According to r2SCAN+D3(BJ), a neutral vacancy on the Ca sublattice in AgCa [No. 63] (24-atom cell, Ca-rich) (remark: doubtful: it includes the strain energy of another functional's geometry) has a defect formation enthalpy ΔH_f of 2.24 eV.